Computed values

When near-interfacial In_i defect in an a-HfO2/a-InGaZn4O7 stack (6.0 Å into the amorphous HfO2 from interface 1, bonded to 6 O at charge +3, bonded to 1 Hf + 3 O at charge +1) is calculated with HISS (remark: one site in one model; one charge is only metastable; not converged with the cell's size; the same calculation in HSE06 missed its lab check), the ε(+3/+2) − E_VBM, a-InGaZn4O7 is 4.64 eV and the ε(+2/+1) − E_VBM, a-InGaZn4O7 is 4.01 eV. We ran r²SCAN on near-interfacial C_i defect in an a-Al2O3/a-InGaZn4O7 stack (5.7 Å into the amorphous InGaZn4O7 from interface 2, bonded to 3 O at charge +4, bonded to 1 In + 2 O at charge +2) (remark: one site in one model; a metastable level in HSE06; the glass itself may hold the carrier; includes a wider rearrangement of the stack; not converged with the cell's size; its depth differs with its charge; the same calculation in HSE06 missed its lab check) and found that its ε(+3/+2) − E_VBM, a-InGaZn4O7 is 0.19 eV.